With HSE06-D3//r2SCAN+rVV10, we obtain for AlMe3 adsorbed on α-cristobalite SiO2(101) with 4.9 NH2 per nm² (coverage 0.61 per nm², intact) (remark: not checked against measurements; counts from the monomer, though the vapour can be largely dimers; the surface is metastable, as it has a lower form) an E_slab+ads − E_slab − E_ads,free of -1.58 eV.

With LAK on r2SCAN geometries, we obtain for a Ga atom (bonded to 4 O; 3.68 Å from the defect) at an O vacancy holding two H (charge 0; as two H on metals; the missing O was bonded to 2 In, 1 Ga and 1 Zn; nearest metals Ga at 1.7 Å, Zn at 2.1 Å, In at 2.5 Å, In at 2.8 Å and Ga at 2.9 Å) in low-density a-InGaZnO4 model with ρ = 5.53 g·cm⁻³ (remark: such values missed their lab check; a learned potential made the glass) a quadrupole interaction constant C_Q of the ⁷¹Ga nucleus of -7.8 MHz.

Calculations on tetrakis(dimethylamido)hafnium adsorbed on a full inhibitor layer of trichloro(propyl)silane (bound by Si(nPr)Cl3 + H* → SiC3H7Cl2* + HCl; 2.5 per nm²), less one molecule per cell, on amorphous HfO2 with 6.7 OH per nm² (1.19 nm² cell) with transition-state theory on ωB97M-V//r2SCAN+rVV10 (remark: not checked against measurements; one patch of a glass that a learned potential made; with estimated vibrations) yield an Arrhenius parameter Ea of molecular desorption at 250 °C of 1.00 eV, a common logarithm of k_des in s⁻¹ for the molecularly adsorbed species leaving intact at 150 °C of 7.1, a common logarithm of k_des in s⁻¹ for the molecularly adsorbed species leaving intact at 250 °C of 9.4 and a common logarithm of k_des in s⁻¹ for the molecularly adsorbed species leaving intact at 350 °C of 11.0.

With DFT-LDA, we obtain for Pca2₁ Hf0.5Zr0.5O2 with 3.12% Mg on cation sites, compensated by vacancies on 1.56% of O sites (film orientation (111), -3% biaxial strain, Zr16Hf15MgO63 simulation cell, one quasi-random structure) (remark: not checked against measurements) a cell length a of 5.121 Å, a b of 4.957 Å and a c-axis lattice parameter of 4.981 Å.

With r2SCAN+rVV10, we obtain for Y-doped zinc-blende GaN (16.7% of cations replaced) (0 GPa, Ga40Y8N48 quasirandom supercell, single configuration) an effective CN of Ga of 4.0, a mean interatomic distance from Ga to its bonded neighbors of 1.961 Å, an effective CN of Y of 4.0, a mean interatomic distance from Y to its bonded neighbors of 2.207 Å, an effective CN of N of 3.8 and a mean interatomic distance from N to its bonded neighbors of 1.980 Å.

Calculations on a supported Ir_2 cluster on bare IrO2(110) (without surface reaction) with RPBE (remark: the same calculation in r2SCAN+rVV10 missed its lab check; the thin slab distorts) yield an energy of the heaped or upright form less the flat-lying form of 1.44 eV.

Calculations on the aqueous half-reaction [MoO(OH)3(H2O)] + H2O + e⁻ ⇌ [Mo(OH)5(H2O)]⁻ with LC-ωPBE-D3(BJ)/SMD//B3LYP-D4 with no outer waters and a literature proton hydration energy (remark: the same calculation in ωB97M-V/SMD missed its lab check; the method's mean absolute error on like measurements is 0.44 V) yield a standard redox potential (vs. SHE) of -1.02 V.

With DFT (PBEsol), we obtain for a 3-atom Ta cluster on bare MgO(100) (lowest form found, unreacted with the surface) (remark: the same calculation in r2SCAN+rVV10 missed its lab check) a −E_form per atom of the adsorbed cluster, relative to isolated adatoms (positive = stable) of 2.74 eV, an energy cost of splitting off one atom as an isolated adatom of 3.70 eV, a formation energy per atom relative to the bulk metal of 3.98 eV and a binding energy per atom relative to free atoms (positive = bound) of 4.95 eV.

Calculations on HF adsorbed on bare NiO(100) (coverage 0.73 per nm², intact) with rev-vdW-DF2//r2SCAN+rVV10 (remark: not checked against measurements; no Hubbard U; at best metastable, as a reacted form is lower in r2SCAN+rVV10) yield an E_slab+ads − E_slab − E_ads,free of -0.51 eV.

With optB88-vdW//rev-vdW-DF2, we obtain for the reaction AlH(CH3)2* → Al(CH3)2* + H* on Al-terminated θ-CuAl2(001) precovered with 2.2 acac per nm² (1.83 nm² cell, acac: acetylacetonate) (remark: the same calculation in rev-vdW-DF2 missed its lab check on clean surfaces' barriers; the layer has a lower arrangement that the search missed; the surface itself rearranges; counts from the reactant's rearranged layer; the clean surface's cell may differ in width) a change in apparent activation energy relative to the clean surface, both measured from the gas phase of 0.21 eV.

Calculations on an isolated slab with 6 metal-atom layers built from bulk P21/c ZrO2 in the (100) orientation (1 NH3 adsorbed on each surface per 28 Å² cell) with r2SCAN+rVV10 (remark: not checked against measurements; sensitive to the arrangement of H) yield an unsigned vacuum potential jump ΔV_vac between opposite faces of 0.00 eV and a change in ionization potential relative to the bare film (from the bulk VBM, averaged over both surfaces) of -1.95 eV.

Calculations on one added water molecule (whole or as two hydroxyls) in amorphous In-Zn oxide (In:Zn = 1:3) (Fermi level at the conduction band minimum, against water vapour) with DD-PBE0 (remark: a learned potential made the glass; not checked against measurements, and a related check on crystals missed; without dispersion; the sites that gave a value needn't be typical) yield a standard deviation over sites beside voids of the formation energy (charge 0, as a whole molecule) of 0.33 eV.

Calculations on one triplet O2 molecule in hydrogenated amorphous silicon (a-Si:H) containing 10% hydrogen (H12Si108 supercell) with transition-state theory on rev-vdW-DF2 on r2SCAN+rVV10 geometries (remark: not checked against measurements; a learned potential made the glass; the search can miss sites where the gas takes an electron or reacts; for the intact gas, which may also react with the glass; may be too low, as a cell with no path isn't counted; uncertain by an order of magnitude or more; a real film may be far more permeable; in some cells the gas reacts beyond the saddle, or another electronic state may be lower) yield a log10 of the permeability in mol/(m s Pa) (dilute gas, 25 °C, median from one cell) of -33.9, a log10 of the permeability in mol/(m s Pa) (dilute gas, 200 °C, median from one cell) of -27.0 and a log10 of the permeability in mol/(m s Pa) (dilute gas, 400 °C, median from one cell) of -23.4.

Calculations on an In atom (bonded to 6 O; 3.95 Å from the defect) at an O vacancy holding two H (charge 0; as two H on metals; the missing O was bonded to 2 In and 1 Zn; nearest metals In at 2.1 Å, In at 2.1 Å, Zn at 2.2 Å, In at 3.2 Å and Zn at 3.2 Å) in amorphous In-Ga-Zn oxide (In:Ga:Zn = 5:1:3) with LAK on r2SCAN geometries (remark: such values missed their lab check, which had only other elements; a learned potential made the glass) yield a C_Q(¹¹⁵In) of 147 MHz.

Calculations on the gas-phase reaction AsH2(hmds) → AsH2 + hmds (hmds: bis(trimethylsilyl)amido) with PBE0-D3(BJ) yield an interatomic distance from arsenic to the nitrogen atom of the leaving ligand in the reactant of 1.860 Å, a Wiberg-Mayer bond order to the leaving group (total) of 0.92, a relaxed bond stiffness (inverse compliance) of the bond being cleaved of 302 N/m, a Bader charge of the leaving ligand in the reactant of -0.48 e and a ΔE_elec for dissociation into unrelaxed fragments of 301 kJ/mol.

With DD-r2SCAN, we obtain for the Sc-vacancy pair (Sc_Ga–V_Ga) in wurtzite GaN (μ_tot(q = -2) = 1 μB, μ_tot(q = -3) = 0 μB) (remark: such barriers missed their lab check, and real ones can be far lower) a classical thermal barrier for electron capture from the 1D configuration-coordinate model, starting charge state -2 of 0.11 eV, a nonradiative electron capture barrier in the Marcus approximation, charge state -2 before capture of 0.13 eV and a Marcus barrier for valence-band hole capture by the -3 charge state of 1.27 eV.

Calculations on SiMe3(NMe2) adsorbed on Si(100)-(2×1), with one H on each dimer atom (molecular adsorption, coverage 0.85 nm⁻²) with ωB97M-V//r2SCAN+rVV10 (remark: not checked against measurements) yield an E_slab+ads − E_slab − E_ads,free of -0.53 eV.

Calculations on an O atom (bonded to 1 In, 1 Ga and 2 Zn at 1.95 to 2.16 Å) in a-InGaZnO (In:Ga:Zn = 1:1:2) (pristine, quenched model 4) with r2SCAN meta-GGA (remark: such values missed their lab check; a learned potential made the glass) yield a ¹⁷O quadrupolar coupling constant C_Q of -2.15 MHz and an EFG asymmetry parameter η of 0.62.

With HSE06 hybrid DFT, we obtain for substitutional Ga on the Si site (Ga_Si) in 4H-SiC (4H polytype, charge 0, spin 1/2, on the hexagonal site of Si, about C1 symmetry, nucleus: C with 4 Si at 1.89 to 1.90 Å, 6.05 Å from the atom with the most spin) a smallest-magnitude principal value of the ¹³C hyperfine tensor of -1.57 MHz, an intermediate-magnitude principal value of the ¹³C hyperfine tensor of -1.65 MHz, a largest-magnitude principal value of the ¹³C hyperfine tensor of 21.0 MHz and a core spin-polarisation contribution to the ¹³C Fermi contact term of -8.67 MHz.

Calculations on N on Al's site in wurtzite AlN (P63mc) (charge +3, spin 1/2, about Cs symmetry, nucleus: Al with 4 N at 1.88 to 1.91 Å, 3.37 Å from the atom with the most spin) with HSE06 hybrid DFT (remark: the isotropic part lacks core polarization) yield a ²⁷Al isotropic hyperfine coupling constant of 0.70 MHz and a ²⁷Al dipolar hyperfine coupling b (A∥ = a_iso + 2b) of 0.60 MHz.

With r2SCAN+rVV10, we obtain for gallium-doped wurtzite Al0.83Sc0.17N (8.33% of cation sites) (0 GPa, Al36Sc8Ga4N48 quasirandom supercell, single configuration, one polar domain) (remark: this method missed its lab check) a piezoelectric modulus d33 of 9.6 pm/V, a piezoelectric modulus d31 of -3.7 pm/V, a piezoelectric modulus d15 of -2.8 pm/V and a clamped-film piezoelectric coefficient d33,f along c of 6.40 pm/V.

Calculations on *CH2C(CH2)O → *CH2C(CH)O + *H over Ir(111) with harmonic transition-state theory on rev-vdW-DF2 (remark: this method missed its lab check on barriers) yield a base-10 logarithm of the forward reaction rate constant in s⁻¹ at 200 °C of 3.6, a base-10 logarithm of the forward reaction rate constant in s⁻¹ at 300 °C of 5.4, a base-10 logarithm of the forward reaction rate constant in s⁻¹ at 400 °C of 6.7 and a log10 of the reverse reaction rate per site in s⁻¹ at unit coverages and 300 °C of 8.1.

Calculations on the gas-phase dissociation MeSO3H⁻ (in loosely held pieces) → SO2(OH) + CH3⁻ (parent molecule: methanesulfonic acid) with ωB97M-V//ωB97X-D3(BJ) (remark: not checked against measurements) yield a ΔE of dissociation at 0 K of 3.37 eV.

Calculations on the transition state of the gas-phase reaction Al(CH3CH(CH3)O)(CH3)2 + cyclo[OSiH2OSiH2OSiH2OSiH2] → Al(OSiH2OSiH2OSiH2OSiH2OCH(CH3)2)(CH3)2 (singlet path, step 2 of 2; second reactant: a molecular model of a siloxane ring of four Si; surface modeled: silica) with ωB97X-D3(BJ) yield a d(Al–O) for the bond broken by the reaction of 1.84 Å, an Al-O Mayer bond order (bond broken by the reaction) of 0.61, a d(Si–O) for the bond broken by the reaction of 1.84 Å, a Si-O Mayer bond order (bond broken by the reaction) of 0.68, an Al–O separation for the bond created by the reaction of 1.86 Å and an Al–O Mayer BO (bond made in the reaction) of 0.60.